Formula & Space group & Functional & Result \\
\hline
BiSF & P3m1, #156 & r²SCAN+rVV10 & mean atoms-in-molecules (AIM) basin volume for Bi 20.3 Å^3; mean atoms-in-molecules (AIM) basin volume for S 27.1 Å^3; mean atoms-in-molecules (AIM) basin volume for F 12.7 Å^3 \\
ordered Ga0.6Al0.4 & P-1, #2 & r2SCAN & mean atoms-in-molecules (AIM) basin volume for Ga 18.9 Å^3; mean atoms-in-molecules (AIM) basin volume for Al 14.1 Å^3 \\
K2TlPuBr6 & P21/c & r²SCAN+U & mean atoms-in-molecules (AIM) basin volume for K 23.4 Å^3; mean atoms-in-molecules (AIM) basin volume for Tl 33.3 Å^3; mean atoms-in-molecules (AIM) basin volume for Pu 21.5 Å^3; mean atoms-in-molecules (AIM) basin volume for Br 44.4 Å^3 \\
ReThI & R-3m, #166 & r²SCAN+rVV10 & mean atoms-in-molecules (AIM) basin volume for Th 23.5 Å^3; mean atoms-in-molecules (AIM) basin volume for Re 23.8 Å^3; mean atoms-in-molecules (AIM) basin volume for I 45.5 Å^3 \\
GaS & P-6m2, #187 & r²SCAN+rVV10 & mean atoms-in-molecules (AIM) basin volume for Ga 15.5 Å^3; mean atoms-in-molecules (AIM) basin volume for S 27.5 Å^3 \\
Zn3Ni12Mn & P4/mmm, #123 & r2SCAN & mean atoms-in-molecules (AIM) basin volume for Mn 10.0 Å^3; mean atoms-in-molecules (AIM) basin volume for Ni 11.3 Å^3; mean atoms-in-molecules (AIM) basin volume for Zn 10.4 Å^3 \\
RhBaF5 & C2/c, #15 & r2SCAN & mean atoms-in-molecules (AIM) basin volume for Ba 25.0 Å^3; mean atoms-in-molecules (AIM) basin volume for Rh 12.3 Å^3; mean atoms-in-molecules (AIM) basin volume for F 16.3 Å^3 \\
ordered Zr0.25Ti0.75Zn & P4/mmm, #123 & r2SCAN & mean atoms-in-molecules (AIM) basin volume for Zr 16.0 Å^3; mean atoms-in-molecules (AIM) basin volume for Ti 12.4 Å^3; mean atoms-in-molecules (AIM) basin volume for Zn 18.8 Å^3 \\
Li2PtAu5 & I4/mmm & r2SCAN & mean atoms-in-molecules (AIM) basin volume for Li 3.3 Å^3; mean atoms-in-molecules (AIM) basin volume for Pt 20.6 Å^3; mean atoms-in-molecules (AIM) basin volume for Au 20.0 Å^3 \\
AgErSe2 & P212121, #19 & r2SCAN & mean atoms-in-molecules (AIM) basin volume for Ag 21.5 Å^3; mean atoms-in-molecules (AIM) basin volume for Er 15.5 Å^3; mean atoms-in-molecules (AIM) basin volume for Se 30.2 Å^3 \\
wurtzite AlSb & - & r²SCAN+rVV10 & mean atoms-in-molecules (AIM) basin volume for Al 10.1 Å^3; mean atoms-in-molecules (AIM) basin volume for Sb 48.2 Å^3 \\
RuRhGa2 & Fm-3m & r2SCAN & mean atoms-in-molecules (AIM) basin volume for Ru 16.2 Å^3; mean atoms-in-molecules (AIM) basin volume for Rh 16.1 Å^3; mean atoms-in-molecules (AIM) basin volume for Ga 10.7 Å^3 \\
Fe4Ge & I4/m & r2SCAN & mean atoms-in-molecules (AIM) basin volume for Fe 11.5 Å^3; mean atoms-in-molecules (AIM) basin volume for Ge 14.9 Å^3 \\
Zr2NiLaN4 & Cmcm, #63 & r2SCAN & mean atoms-in-molecules (AIM) basin volume for La 17.9 Å^3; mean atoms-in-molecules (AIM) basin volume for Ni 9.9 Å^3; mean atoms-in-molecules (AIM) basin volume for Zr 11.0 Å^3; mean atoms-in-molecules (AIM) basin volume for N 13.1 Å^3 \\
TlCo2Br6 & C2/c & r²SCAN+U+rVV10 & mean atoms-in-molecules (AIM) basin volume for Tl 25.3 Å^3; mean atoms-in-molecules (AIM) basin volume for Co 14.1 Å^3; mean atoms-in-molecules (AIM) basin volume for Br 36.9 Å^3 \\
SnCu2Sc2 & Cmmm, #65 & r2SCAN & mean atoms-in-molecules (AIM) basin volume for Sc 11.9 Å^3; mean atoms-in-molecules (AIM) basin volume for Cu 18.2 Å^3; mean atoms-in-molecules (AIM) basin volume for Sn 30.7 Å^3 \\